Computed values

CrRh6Ru [P4/mmm] by WC -> electronic DOS in a window of about ±0.2 eV centered on the Fermi energy 1.126 states/eV per atom, spin polarisation in the vicinity of the Fermi level 12.41 %, maximum site-projected spin moment 1.797 μ_B
MoNiAg₂Al₆ [Amm2], -3% [100] uniaxial strain, lateral dimensions fixed by DFT (PBEsol) -> electronic DOS in a window of about ±0.2 eV centered on the Fermi energy 0.337 states/eV per atom, energy relative to the unstrained structure 8.749 meV per atom, uniaxial stress (tension positive) -6.577 GPa
CuFeS₂ (copper iron sulfide) [I-4], uniaxial strain ∥ [001]: +3% by DFT (PBEsol) -> electronic DOS in a window of about ±0.2 eV centered on the Fermi energy 0.338 states/eV per atom, maximum site-projected spin moment 2.776 μ_B, energy relative to the unstrained structure 1.970 meV per atom, uniaxial stress (tension positive) 1.272 GPa; vs measured: unstrained CuFeS2 (chalcopyrite, I-42d): ordered moment 3.9 μB (for Fe)
Ta₇Mo [R-3m], uniaxial strain ∥ [1-100]: +3.6% by DFT-LDA -> electronic DOS in a window of about ±0.2 eV centered on the Fermi energy 1.219 states/eV per atom
CaTcF₆ [R-3], biaxially strained by -3% in the (0001) plane by DFT-LDA (remark: doubtful: the average over energy may be far from the value at the Fermi level itself, and can even change the other way) -> electronic DOS in a window of about ±0.2 eV centered on the Fermi energy 1.846 states/eV per atom
Ni₃AuSn₂ [P6/mmm] by hybrid DFT (HSE06) (remark: doubtful) -> electronic DOS in a window of about ±0.2 eV centered on the Fermi energy 0.342 states/eV per atom
Sr5Pd [P4/mmm] by hybrid DFT (HSE06) -> electronic DOS in a window of about ±0.2 eV centered on the Fermi energy 0.720 states/eV per atom
Cd₆InSb [I4/mmm] by DFT-LDA (remark: doubtful) -> electronic DOS in a window of about ±0.2 eV centered on the Fermi energy 0.452 states/eV per atom
rock-salt mercury selenide [Fm-3m] by DFT (r2SCAN) -> electronic DOS in a window of about ±0.2 eV centered on the Fermi energy 0.513 states/eV per atom, Fermi-surface average of vF 5.973 10⁵ m/s
Pd₂Fe₃Ni₂ [R3m] by DFT (r2SCAN) -> electronic DOS in a window of about ±0.2 eV centered on the Fermi energy 0.877 states/eV per atom, spin polarisation in the vicinity of the Fermi level -67.94 %, maximum site-projected spin moment 3.124 μ_B
SnMoSSe₃ [Pm] by rVV10 -> electronic DOS in a window of about ±0.2 eV centered on the Fermi energy 0.379 states/eV per atom, Hill-averaged shear modulus GH 20.17 GPa, isotropic Young's modulus in the Voigt–Reuss–Hill (VRH) scheme 50.98 GPa, VRH Poisson's ratio 0.264
Ga₄AlN₂As₃ [R3m], under 10 GPa by r²SCAN+rVV10 -> electronic DOS in a window of about ±0.2 eV centered on the Fermi energy 0.058 states/eV per atom